Simulation summary

According to ωB97X-D3(BJ), gaseous PtCl2(CO)⁺ (doublet, cation of: carbonyldichloroplatinum) has a Hirshfeld charge on the Pt atom of 0.65 e, a Hirshfeld charge on each Cl atom of 0.03 e, a Hirshfeld charge on the carbonyl ligand of 0.29 e, a Hirshfeld spin population on the Pt atom of 0.42, a Hirshfeld spin population on each Cl atom of 0.30 and a Hirshfeld spin population on the carbonyl ligand of -0.01. At the harmonic transition-state theory on RPBE//rev-vdW-DF2 level, the reaction SiH2F* → SiH2* + F* on Si-terminated TaSi2(10-12) (remark: the surface itself rearranges) shows a log10 of the forward rate constant in s⁻¹ (200 °C) of 8.7, a log10 of the forward rate constant in s⁻¹ (300 °C) of 9.3, a log10 of the forward rate constant in s⁻¹ (400 °C) of 9.8 and a log10 of the backward rate constant in s⁻¹ (300 °C, per site at unit coverages) of 8.1. According to HISS, O vacancy with 2 added H atoms near the amorphous HfO2/amorphous InGa3Zn2O8 interface (1.4 Å into the amorphous InGa3Zn2O8 from interface 1) (remark: one site in one model; includes a wider rearrangement of the stack; not checked against measurements) has a binding energy (positive if bound) relative to 2 free H atoms (charge +1 before and after) of 4.42 eV. At the r²SCAN level, B at a vacancy trap on the Rh sublattice of rhodium silicide (RhSi) [Pnma, no. 62] (B next to 3 Si and 2 Rh) (remark: not checked against measurements) shows a binding energy of interstitial B to the vacancy (positive if they attract, without zero-point energy) of 0.58 eV and a binding energy of interstitial B to the vacancy (positive if they attract, with zero-point energy) of 0.57 eV. According to HSE06 ΔSCF on r2SCAN geometries, the Mg–Si complex (Mg_In–Si_In) in cubic indium oxide (charge 0, on the In site with 6 O at 2.13 to 2.23 Å, atom: Si with 4 O at 1.66 to 1.70 Å, part of the defect) (remark: such values missed their lab check; the frozen core may make Si's shifts 10 to 20% too large) has a core-level Si 2p binding-energy shift (relative to Si on In's site at charge +1) of -0.87 eV. At the rev-vdW-DF2 level, H* on Si-terminated tetragonal MoSi2(112) shows a shortest bond from adsorbate H to surface Si of 1.51 Å. According to B3LYP-D4/C-PCM, the second transition state in the aqueous cleavage of the Mo-O bond of MoO2(OH)-OMoO2OH (a cluster model of MoO3) by HF2⁻ (3 further explicit waters, etchant at 1 mol/L, a path on which the metal first binds the new group; at this point: Mo-F forms and H transfer) has a Mo-O distance (bond to the leaving group) of 1.885 Å, a magnitude of the imaginary frequency of 46 cm-1, a Mo-F distance (forming bond) of 3.273 Å and an angle between the forming bond and the bond to the leaving group of 92 degrees. According to r²SCAN, an In atom (bonded to 5 O at 2.04 to 2.17 Å) in amorphous InGaZnO4 (a-InGaZnO4) (defect-free, quenched sample 1) (remark: such values missed their lab check, which had only other elements; a learned potential made the glass) has a quadrupole coupling C_Q of ¹¹⁵In of -161 MHz and a field-gradient asymmetry η of 0.74. According to RPBE//rev-vdW-DF2, an adlayer of atomic C on N/Ti-terminated TiN(100) (1.07 nm² cell) (remark: not checked against measurements) has a mean formation energy per adsorbate (0.9 per nm², against CH4(g) and H2(g)) of 3.57 eV and a mean formation energy per adsorbate (3.7 per nm², against CH4(g) and H2(g)) of 3.62 eV. At the r2SCAN+rVV10 + harmonic transition-state theory on rescaled r2SCAN geometries and vibrations level, S migration by the interstitial mechanism in IrAl [Pm-3m] (under 1 bar each of H2S and H2, as if the solution stayed dilute and no compound formed) (remark: not checked against measurements; the real crystal is probably full of vacancies, unlike this ideal one; the small cell strains the interstitial, raising its energy; the small cell strains the saddle, raising its energy) shows a log10 of the permeability in atoms/(m s) (100 °C) of -85.1, a log10 of the permeability in atoms/(m s) (400 °C) of -38.4 and a log10 of the permeability in atoms/(m s) (800 °C) of -16.7. At the r²SCAN level, Cl-doped amorphous In-Zn-O (one Cl_O, In:Zn = 5:1) (at an O site originally bonded to In at 2.04 Å, In at 2.07 Å, In at 2.11 Å) (remark: a learned potential made the glass; not checked against measurements; one site in one model) shows a reaction energy of filling the O vacancy (negative if favourable) (from ½Cl2, charge 0 when empty and +1 when filled, Fermi level at the conduction band minimum) of -2.37 eV and a reaction energy of filling the O vacancy (negative if favourable) (from ½Cl2, charge +2 when empty and +1 when filled, Fermi level at the conduction band minimum) of -1.83 eV. At the HISS level, oxygen interstitial (O_i) in amorphous In-Ga oxide with In:Ga = 1:5 (at a site where it rests at charge 0 as a peroxide ion, with O bonded to Ga at 1.88 Å, Ga at 1.96 Å, and O bonded to Ga at 1.87 Å) (remark: a learned potential made the glass; not checked against measurements, and a related check on crystals missed; a single hole may be bound too weakly; one site in one model) shows an effective correlation energy U of -0.94 eV. At the scalar-relativistic r2SCAN level, an isolated pair of neutral Ar and I atoms (lowest electronic state found, relative to the separate atoms) (remark: not checked against measurements) shows an interaction energy (0.25 Å apart) of 9867.3 eV, an interaction energy (0.3 Å apart) of 6524.4 eV, an interaction energy (0.35 Å apart) of 4403.6 eV, an interaction energy (0.4 Å apart) of 3096.4 eV, an interaction energy (0.45 Å apart) of 2256.5 eV and an interaction energy (0.5 Å apart) of 1696.7 eV. According to r2SCAN+rVV10, one NH3 molecule in amorphous SiOCN with 11% H (modelled as Si40O40N18C10H14) (at one cell's lowest site, centred 2.4 Å from the nearest atom of the undisturbed glass, closest contact H to O 2.04 Å, at rest) (remark: the glass is a bond-switching model) has a Bader charge of the molecule of 0.06 e, a longest bond length in the molecule of 1.026 Å, a largest displacement of an atom of the glass of 0.31 Å and a strain energy of the glass of 0.79 eV. At the transition-state theory with Eckart tunneling on r2SCAN-D4//ωB97X-D3(BJ) level, the gas-phase reaction Si(OCH3)3(CH2CH2CH3) + Si(OH)(NH2)3 → Si(NH2)3(OSi(OCH3)2(CH2CH2CH3)) + CH3OH (second reactant: a molecular model of a silanol on nitride; surface modeled: silicon nitride) (remark: not checked against measurements) shows a log10 of the rate constant in cm³ molecule⁻¹ s⁻¹ (100 °C, high-pressure limit) of -26.8, a log10 of the rate constant in cm³ molecule⁻¹ s⁻¹ (200 °C, high-pressure limit) of -24.9, a log10 of the rate constant in cm³ molecule⁻¹ s⁻¹ (300 °C, high-pressure limit) of -23.6 and a log10 of the rate constant in cm³ molecule⁻¹ s⁻¹ (400 °C, high-pressure limit) of -22.6. According to r²SCAN, the superlattice extrinsic SF lying in the (111) plane of titanium aluminide (TiAl) [P4/mmm, no. 123] (with a shift of 1/6[11-2] on each of two neighbouring planes) (remark: this method missed its lab check; a lower, probably false magnetic state was set aside) has a fault energy of 182 mJ/m². At the ωB97X-D3(BJ) level, gaseous Rh(OH)3⁻ (doublet, anion of: trihydroxorhodium) shows a Hirshfeld charge on the Rh atom of 0.23 e, a least positive Hirshfeld charge on one hydroxo ligand of -0.42 e, a most positive Hirshfeld charge on one hydroxo ligand of -0.39 e, a Hirshfeld spin population on the Rh atom of 0.81, a lowest Hirshfeld spin population on one hydroxo ligand of -0.01 and a highest Hirshfeld spin population on one hydroxo ligand of 0.10. According to r2SCAN+rVV10, wurtzite AlN alloyed with La at 8.33% of the cation sites ((0001) film at +3% biaxial strain, one quasi-random Al44La4N48 cell) has a density of 3.619 g/cm³, an effective polar phonon frequency (perpendicular to c) of 547 cm-1 and an effective polar phonon frequency (along c) of 498 cm-1. At the rev-vdW-DF2//r2SCAN+rVV10 level, the reaction 1/2 O2(g) → O(surface) on Si0.5Ge0.5(100)-(2×1), with one H on each dimer atom, after adsorbing 19.6 O per nm² (1.23 nm² cell) (remark: r2SCAN+rVV10 missed its lab check on metals; a rebuilt layer, which a real surface needn't reach; one random arrangement of the alloy) shows a mean reaction energy (from zero up to this coverage) of -3.61 eV and a mean reaction energy (from 13.1 per nm² up to this coverage) of -3.44 eV. According to ωB97M-V//ωB97X-D3(BJ), gaseous ZrCpBr (name: bromo(cyclopentadienyl)zirconium) (remark: the singlet is spin-contaminated, so the true gap is probably about twice this) has an electronic energy of the singlet relative to the triplet of 0.10 eV. According to scalar-relativistic Hartree-Fock, an isolated Mn⁰–Tl⁰ atom pair (lowest electronic state found, classical scattering by the repulsive part of the potential, by centre-of-mass energy) (remark: not checked against measurements) has a momentum-transfer cross section (at 100 eV) of 4.95 Å², a momentum-transfer cross section (at 300 eV) of 3.01 Å², a momentum-transfer cross section (at 1000 eV) of 1.64 Å² and a momentum-transfer cross section (at 3000 eV) of 0.899 Å². According to LDA + Landauer transport, the Σ29 (520)[001] symmetric tilt grain boundary in CsCl-type RuAl (remark: the same calculation in r2SCAN missed its lab check on pure metals' clean boundaries; a lower structure may exist; its magnetic state is unsure) has a specific resistance of one spin channel alone (spin up) of 4.23 fΩ m² and a specific resistance of one spin channel alone (spin down) of 4.23 fΩ m². According to RPBE on rescaled r2SCAN geometries, a free-standing 0.57 nm thick (110) film of CuAl2 [I4/mcm] (5 atomic layers, both faces Al-terminated and cut 1.35 Å above the next Al layer, with 4.9 H atoms/nm² adsorbed in an ordered layer on the top face, 300 K, current along [1-1-1]) (remark: not checked against measurements) has a ballistic conductance per width (Fermi level shifted by -0.2 eV) of 4.75 G₀/nm, a ballistic conductance per width (Fermi level shifted by -0.1 eV) of 5.84 G₀/nm, a ballistic conductance per width (Fermi level shifted by +0.1 eV) of 5.27 G₀/nm and a ballistic conductance per width (Fermi level shifted by +0.2 eV) of 4.26 G₀/nm. According to r²SCAN, an O atom (bonded to 2 In and 1 Ga; 2.84 Å from the defect) at an O vacancy holding two H (charge +2; as one H on metal and a hydroxyl; the missing O was bonded to 1 In and 2 Ga; nearest metals Ga at 1.8 Å, Ga at 1.9 Å, In at 2.4 Å, Ga at 3.4 Å and In at 3.8 Å) in amorphous In-Ga oxide (In:Ga = 1:1) (remark: such values missed their lab check; a learned potential made the glass; the sign means little, as η is near 1) has a quadrupole coupling C_Q of ¹⁷O of 4.53 MHz and a field-gradient asymmetry η of 0.97. According to CCSD(T)//ωB97X-D3(BJ), the abstraction Si(CH3)4(g) + OH(g) → Si(CH2)(CH3)3(g) + H2O(g) has a reaction enthalpy at 298 K of -72.1 kJ/mol. At the B2GP-PLYP-D3(BJ)//ωB97X-D3(BJ) level, the gas-phase dissociative ionization e⁻ + Te(SiMe3)Cl → Te(SiMe3)⁺ + Cl + 2 e⁻ (remark: not checked against measurements) shows a thermochemical threshold energy at 0 K of 10.42 eV. At the DD-r2SCAN level, Sb on the Al site (Sb_Al) in α-alumina (in its lowest form at each charge) (remark: not checked against measurements) shows a relaxation volume (charge +2, Fermi level at the valence band top) of 9.0 Å³, a relaxation volume (charge +2, Fermi level at the conduction band bottom) of 25.1 Å³, a slope of the formation energy with tensile biaxial strain in the (001) plane (charge +2, Fermi level at the valence band top) of -76 meV/% and a slope of the formation energy with tensile strain under uniaxial stress along [100] (charge +2, Fermi level at the valence band top) of -27 meV/%. At the PBE0-D3(BJ) level, the gas-phase reaction WO2Cl2 + NH3 → WO2Cl(NH2) + HCl (remark: not checked against measurements; the barrier from the reactants' complex may be much higher) shows an activation enthalpy at 298 K (one step, from separated reactants) of 52.0 kJ/mol and an activation entropy at 298 K and 1 bar (one step, from separated reactants) of -141 J/(mol K). According to r²SCAN, a freestanding 0.8-nm-thick (100)-oriented thin film of aluminum (Al) [Fm-3m, no. 225] (4 atomic layers) (remark: not checked against measurements) has an excess energy over the bulk crystal (0 K) of 0.272 eV/atom and an excess energy per nominal surface area (0 K) of 1.10 J/m². At the HSE06 on r2SCAN geometries level, a Ga atom (bonded to 5 O; 2.69 Å from the defect) at an O vacancy holding one H (charge -1; as H on metal; the missing O was bonded to 3 In and 1 Ga; nearest metals Ga at 1.3 Å, In at 1.7 Å, In at 2.6 Å, In at 2.6 Å and In at 3.7 Å) in non-crystalline In-Ga oxide of metal composition In:Ga = 3:1 (remark: such values missed their lab check; a learned potential made the glass; metals trap two of the electrons, and in HSE06 such forms are almost never as stable as charge +1; the sign means little, as η is near 1) shows a quadrupole coupling C_Q of ⁷¹Ga of 16.2 MHz. According to GGA-PBEsol, a 4-atom Mo cluster on the bare TaC(100) surface (lowest form found, unreacted with the surface) (remark: the same calculation in r2SCAN+rVV10 missed its lab check) has a binding energy per atom against isolated adatoms (positive if bound) of 1.84 eV, an energy to detach one atom as an isolated adatom of 3.21 eV, an energy per atom relative to the bulk metal of 1.30 eV, a binding energy per atom against free atoms (positive if bound) of 5.82 eV and an energy to split into adsorbed clusters of 2 and 2 atoms of 2.79 eV. At the harmonic transition-state theory on optB88-vdW//rev-vdW-DF2 level, SiBr2CH3* dissociation into CH3* and SiBr2* on Mo(110) (remark: the same calculation in rev-vdW-DF2 missed its lab check on barriers; the path may rise further; only an estimate, as no saddle converged; further bonds break past the saddle) shows a log10 of the forward rate constant in s⁻¹ (200 °C) of 10.8, a log10 of the forward rate constant in s⁻¹ (300 °C) of 11.1, a log10 of the forward rate constant in s⁻¹ (400 °C) of 11.3 and a log10 of the backward rate constant in s⁻¹ (300 °C, per site at unit coverages) of 0.0.